## YBi in P-6m2
Boltzmann transport in two models of scattering (r2SCAN's bands fitted to HSE06's, with spin-orbit coupling) results
two-signed Seebeck coefficient at 600 K: 66 uV/K